First-principles data

Si(110) with an Y<sub>3</sub>Si<sub>5</sub> overlayer, with Ca segregation
functional: r²SCAN with HSE06 band edges
remark: this method failed its lab check
Schottky barrier height for electrons: 0.41 eV
Schottky barrier height for holes: 0.71 eV

BP(110)/Bi<sub>2</sub>O<sub>3</sub>(11-1) heterostructure
functional: r²SCAN+rVV10 with HSE06 band edges
VBO (BP − Bi<sub>2</sub>O<sub>3</sub>): 1.30 eV